H2O adsorbed on Si-terminated Mo3Si(110) | rev-vdW-DF2 (remark: this method missed its lab check on binding energies) | adsorption free energy in the harmonic approximation at 200 °C and 10 Pa: 0.53 eV | adsorption free energy in the harmonic approximation at 300 °C and 10 Pa: 0.75 eV | adsorption free energy in the harmonic approximation at 400 °C and 10 Pa: 0.96 eV
HF adsorbed on Ir(211) | optB88-vdW//rev-vdW-DF2 (remark: the same calculation in rev-vdW-DF2 missed its lab check on binding energies) | adsorption free energy in the harmonic approximation at 200 °C and 10 Pa: 0.65 eV | adsorption free energy in the harmonic approximation at 300 °C and 10 Pa: 0.84 eV | adsorption free energy in the harmonic approximation at 400 °C and 10 Pa: 1.03 eV
CH<sub>3</sub>(ads) on Si-terminated TiSi<sub>2</sub>(111), C54 phase | rev-vdW-DF2 (remark: this method missed its lab check on binding energies) | adsorption free energy in the harmonic approximation at 200 °C and 10 Pa: -0.93 eV | adsorption free energy in the harmonic approximation at 300 °C and 10 Pa: -0.68 eV | adsorption free energy in the harmonic approximation at 400 °C and 10 Pa: -0.44 eV
Cu(hfac)(cod) adsorbed on Cu(111), cod: 1,5-cyclooctadiene, hfac: hexafluoroacetylacetonate | optB88-vdW//rev-vdW-DF2 (remark: the same calculation in rev-vdW-DF2 missed its lab check on binding energies; some starts fell apart, so it may be short-lived) | adsorption free energy in the harmonic approximation at 200 °C and 10 Pa: 0.05 eV | adsorption free energy in the harmonic approximation at 300 °C and 10 Pa: 0.33 eV | adsorption free energy in the harmonic approximation at 400 °C and 10 Pa: 0.61 eV
MoHCp(CO)3 adsorbed on Mo(110) | rev-vdW-DF2 (remark: this method missed its lab check on binding energies; some starts fell apart, so it may be short-lived) | adsorption free energy in the harmonic approximation at 200 °C and 10 Pa: -3.91 eV | adsorption free energy in the harmonic approximation at 300 °C and 10 Pa: -3.57 eV | adsorption free energy in the harmonic approximation at 400 °C and 10 Pa: -3.23 eV
BH2Br adsorbed on W(110) | RPBE//rev-vdW-DF2 (remark: the same calculation in rev-vdW-DF2 missed its lab check on binding energies) | adsorption free energy in the harmonic approximation at 200 °C and 10 Pa: -1.02 eV | adsorption free energy in the harmonic approximation at 300 °C and 10 Pa: -0.75 eV | adsorption free energy in the harmonic approximation at 400 °C and 10 Pa: -0.49 eV
SiO* on tetragonal MoSi<sub>2</sub>(110) (Mo/Si termination) | rev-vdW-DF2 (remark: this method missed its lab check on binding energies) | adsorption free energy in the harmonic approximation at 200 °C and 10 Pa: -1.15 eV | adsorption free energy in the harmonic approximation at 300 °C and 10 Pa: -0.89 eV | adsorption free energy in the harmonic approximation at 400 °C and 10 Pa: -0.64 eV
CH<sub>2</sub>CHI* on Rh(111) | optB88-vdW//rev-vdW-DF2 (remark: the same calculation in rev-vdW-DF2 missed its lab check on binding energies; some starts fell apart, so it may be short-lived) | adsorption free energy in the harmonic approximation at 200 °C and 10 Pa: -0.70 eV | adsorption free energy in the harmonic approximation at 300 °C and 10 Pa: -0.43 eV | adsorption free energy in the harmonic approximation at 400 °C and 10 Pa: -0.17 eV
AlBrI2 adsorbed on Al-terminated Al3Ta(110) | r2SCAN+rVV10//rev-vdW-DF2 (remark: the same calculation in rev-vdW-DF2 missed its lab check on binding energies) | adsorption free energy in the harmonic approximation at 200 °C and 10 Pa: -1.31 eV | adsorption free energy in the harmonic approximation at 300 °C and 10 Pa: -1.04 eV | adsorption free energy in the harmonic approximation at 400 °C and 10 Pa: -0.77 eV
TaF<sub>5</sub> adsorbed on the N-terminated (10-11) surface of ε-TaN | rev-vdW-DF2 (remark: this method missed its lab check on binding energies; some starts fell apart, so it may be short-lived) | adsorption free energy in the harmonic approximation at 200 °C and 10 Pa: -1.91 eV | adsorption free energy in the harmonic approximation at 300 °C and 10 Pa: -1.62 eV | adsorption free energy in the harmonic approximation at 400 °C and 10 Pa: -1.34 eV
Al(Me-amd)(C<sub>2</sub>H<sub>5</sub>)<sub>2</sub> surface species on Al/Rh-terminated RhAl(110), Me-amd: N,N'-dimethylacetamidinate | rev-vdW-DF2 (remark: this method missed its lab check on binding energies) | adsorption free energy in the harmonic approximation at 200 °C and 10 Pa: -0.11 eV | adsorption free energy in the harmonic approximation at 300 °C and 10 Pa: 0.24 eV | adsorption free energy in the harmonic approximation at 400 °C and 10 Pa: 0.59 eV
CHCOH* on Co(0001) | r2SCAN+rVV10//rev-vdW-DF2 (remark: the same calculation in rev-vdW-DF2 missed its lab check on binding energies) | adsorption free energy in the harmonic approximation at 200 °C and 10 Pa: -2.11 eV | adsorption free energy in the harmonic approximation at 300 °C and 10 Pa: -1.83 eV | adsorption free energy in the harmonic approximation at 400 °C and 10 Pa: -1.56 eV
SiCl<sub>4</sub>* on Ru(0001) | optB88-vdW//rev-vdW-DF2 (remark: the same calculation in rev-vdW-DF2 missed its lab check on binding energies) | adsorption free energy in the harmonic approximation at 200 °C and 10 Pa: 0.56 eV | adsorption free energy in the harmonic approximation at 300 °C and 10 Pa: 0.79 eV | adsorption free energy in the harmonic approximation at 400 °C and 10 Pa: 1.02 eV
cyclo[CH(SiCl3)CHCHCHCH] adsorbed on Ru/Si-terminated CsCl-type RuSi(110) | optB88-vdW//rev-vdW-DF2 (remark: the same calculation in rev-vdW-DF2 missed its lab check on binding energies) | adsorption free energy in the harmonic approximation at 200 °C and 10 Pa: 0.15 eV | adsorption free energy in the harmonic approximation at 300 °C and 10 Pa: 0.45 eV | adsorption free energy in the harmonic approximation at 400 °C and 10 Pa: 0.75 eV
surface-bound Si<sub>2</sub>H<sub>6</sub> on PtSi (011) in the b < a < c axis setting, Si-terminated | rev-vdW-DF2 (remark: this method missed its lab check on binding energies) | adsorption free energy in the harmonic approximation at 200 °C and 10 Pa: 0.71 eV | adsorption free energy in the harmonic approximation at 300 °C and 10 Pa: 0.92 eV | adsorption free energy in the harmonic approximation at 400 °C and 10 Pa: 1.13 eV
adsorbed CH<sub>3</sub>CH(CH<sub>3</sub>)NH<sub>2</sub> on Al/Ni-terminated NiAl(110) | optB88-vdW//rev-vdW-DF2 (remark: the same calculation in rev-vdW-DF2 missed its lab check on binding energies) | adsorption free energy in the harmonic approximation at 200 °C and 10 Pa: 0.09 eV | adsorption free energy in the harmonic approximation at 300 °C and 10 Pa: 0.34 eV | adsorption free energy in the harmonic approximation at 400 °C and 10 Pa: 0.59 eV